DFT results

A Pb_Si center (site 4 of 4) in monoclinic CuNiLa2Si4 in C2, monoclinic (1 in 16) was studied in PBEsol, where its D(E) averaged from about 0.4 eV below to about 0.4 eV above EF equals 0.338 states/eV per atom.
Within LAK, Nb3Te in Pm-3n is found to have a D(E) averaged from about 0.4 eV below to about 0.4 eV above EF of 0.498 states/eV per atom.
Within SOGGA11, MoRu2Ni2 in Fmm2 is found to have a D(E) averaged from about 0.4 eV below to about 0.4 eV above EF of 1.303 states/eV per atom.
Within r2SCAN, In substituting for Au (site 2 of 5) in TiAu9 in C2/m (1 in 27) is found to have a D(E) averaged from about 0.4 eV below to about 0.4 eV above EF of 0.411 states/eV per atom.
A neutral V_Sn center in tetragonal SnRh2Ti in I4/mmm, tetragonal (32-atom cell) was studied in PBEsol (remark: doubtful: the average over energy may be far from the value at the Fermi level itself, and can even change the other way), where its D(E) averaged from about 0.4 eV below to about 0.4 eV above EF equals 0.464 states/eV per atom.
Within rVV10, a Cr_Mo center (site 1 of 3) in trigonal SnMo3S7Te in P3m1, trigonal (1 in 9) is found to have a D(E) averaged from about 0.4 eV below to about 0.4 eV above EF of 0.157 states/eV per atom, a total spin moment per cell of 0.002 μ_B and a largest local spin magnetic moment μ_spin of 0.890 μ_B.
Sn substituting for Sb in Nb2CSb in R-3m (1 in 13) was studied in HSE06, where its D(E) averaged from about 0.4 eV below to about 0.4 eV above EF equals 0.521 states/eV per atom.
monoclinic SiSnBi in Cm, monoclinic was studied in MS-B86bl (remark: doubtful), where its D(E) averaged from about 0.4 eV below to about 0.4 eV above EF equals 0.483 states/eV per atom.